First-principles data

Task: estimate the r²SCAN result for Ti4Mn (I4/m).
Answer: optical absorption per unit volume of a small spherical particle in water between 400 and 700 nm 9.7 μm²/μm³ and optical absorption per unit volume of a small spherical particle in water between 700 and 1350 nm 4.8 μm²/μm³

Q: What does r2SCAN+rVV10 give for GaSbO3 (R-3)?
A: The calculated electronic band gap is 3.28 eV.